DFT results

According to HSE06 + Boltzmann transport with a constant mean free path, NiPdTe (Pnma) (r2SCAN structure, axes b < c < a) (remark: the same calculation in r2SCAN missed its lab check) has an apparent charge-carrier density from the modulus of the mean Hall constant at 295 K of 1.93 ×10²² cm⁻³ and a Hall mobility at 295 K normalized to a 1 nm mean free path of 1.93 cm² V⁻¹ s⁻¹. According to r2SCAN+SOC + Boltzmann transport with a constant mean free path, LaIr2Ge2 (P4/nmm) (r2SCAN structure) (remark: the same calculation in r2SCAN missed its lab check; so anisotropic that a polycrystal's value can lie far from the mean) has an apparent charge-carrier density from the modulus of the mean Hall constant at 295 K of 3.12 ×10²² cm⁻³ and a Hall mobility at 295 K normalized to a 1 nm mean free path of 1.16 cm² V⁻¹ s⁻¹. According to HSE06 + Boltzmann transport with a constant mean free path, beta-brass (CuZn) (r2SCAN structure) (remark: the same calculation in r2SCAN missed its lab check) has an apparent charge-carrier density from the modulus of the mean Hall constant at 295 K of 14.0 ×10²² cm⁻³ and a Hall mobility at 295 K normalized to a 1 nm mean free path of 0.625 cm² V⁻¹ s⁻¹. According to LAK + Boltzmann transport with a constant mean free path, Pd2PbBi (Cm) (r2SCAN structure, axes c < a < b) (remark: the same calculation in r2SCAN missed its lab check; the mean Hall coefficient's sign depends on the scattering that is assumed) has an apparent charge-carrier density from the modulus of the mean Hall constant at 295 K of 8.37 ×10²² cm⁻³ and a Hall mobility at 295 K normalized to a 1 nm mean free path of 0.372 cm² V⁻¹ s⁻¹. According to r2SCAN + Boltzmann transport with a constant mean free path, YIr2Si2 (I4/mmm) (r2SCAN structure) (remark: this method missed its lab check) has an apparent charge-carrier density from the modulus of the mean Hall constant at 295 K of 1.70 ×10²² cm⁻³ and a Hall mobility at 295 K normalized to a 1 nm mean free path of 2.17 cm² V⁻¹ s⁻¹. According to HSE06 + Boltzmann transport with a constant mean free path, CaNi2Si (P63/mmc) (r2SCAN structure) (remark: the same calculation in r2SCAN missed its lab check; so anisotropic that a polycrystal's value can lie far from the mean) has an apparent charge-carrier density from the modulus of the mean Hall constant at 295 K of 4.53 ×10²² cm⁻³ and a Hall mobility at 295 K normalized to a 1 nm mean free path of 1.33 cm² V⁻¹ s⁻¹. According to PBEsol + Boltzmann transport with a constant mean free path, half-Heusler MgAuSn (r2SCAN structure) (remark: the same calculation in r2SCAN missed its lab check) has an apparent charge-carrier density from the modulus of the mean Hall constant at 295 K of 2.79 ×10²² cm⁻³ and a Hall mobility at 295 K normalized to a 1 nm mean free path of 1.85 cm² V⁻¹ s⁻¹. At the PBEsol + Boltzmann transport with a constant mean free path level, CaPd2As2 (I4/mmm) (r2SCAN structure) (remark: the same calculation in r2SCAN missed its lab check) shows an apparent charge-carrier density from the modulus of the mean Hall constant at 295 K of 14.1 ×10²² cm⁻³ and a Hall mobility at 295 K normalized to a 1 nm mean free path of 0.313 cm² V⁻¹ s⁻¹. At the HSE06 + Boltzmann transport with a constant mean free path level, Lu5Si3C (P63/mcm) (r2SCAN structure) (remark: the same calculation in r2SCAN missed its lab check; so anisotropic that a polycrystal's value can lie far from the mean) shows an apparent charge-carrier density from the modulus of the mean Hall constant at 295 K of 1.18 ×10²² cm⁻³ and a Hall mobility at 295 K normalized to a 1 nm mean free path of 1.84 cm² V⁻¹ s⁻¹. According to r2SCAN+SOC + Boltzmann transport with a constant mean free path, Mo2Ni6P3 (Pmmn) (r2SCAN structure, axes a < c < b) (remark: the same calculation in r2SCAN missed its lab check) has an apparent charge-carrier density from the modulus of the mean Hall constant at 295 K of 1.18 ×10²² cm⁻³ and a Hall mobility at 295 K normalized to a 1 nm mean free path of 2.32 cm² V⁻¹ s⁻¹. At the HSE06 + Boltzmann transport with a constant mean free path level, RbTe6 (C2/c) (r2SCAN structure, axes b < a < c) (remark: the same calculation in r2SCAN missed its lab check; without dispersion, so weakly bound layers or chains may lie too far apart; so anisotropic that a polycrystal's value can lie far from the mean; numerically unsure, as it hardly conducts in one direction) shows an apparent charge-carrier density from the modulus of the mean Hall constant at 295 K of 0.115 ×10²² cm⁻³. At the r2SCAN + Boltzmann transport with a constant mean free path level, ε-zirconium dihydride (r2SCAN structure) (remark: this method missed its lab check; the bands' parts of the mean Hall coefficient nearly cancel, so unequal scattering could change even its sign) shows an apparent charge-carrier density from the modulus of the mean Hall constant at 295 K of 1.62 ×10²² cm⁻³ and a Hall mobility at 295 K normalized to a 1 nm mean free path of 1.99 cm² V⁻¹ s⁻¹.